DFT results

## 4H-SiC (No. 186), defect pair of phosphorus incorporated on the silicon sublattice and beryllium incorporated on the silicon sublattice, 4H polytype, 0 charge state, spin-1/2, Si_h and Si_k sites, roughly C1 symmetry
r2SCAN on HSE06 geometries results
sum of Be atomic spin populations: 0.05 electrons
sum of C atomic spin populations: 0.91 electrons
sum of P atomic spin populations: 0.00 electrons
sum of Si atomic spin populations: 0.04 electrons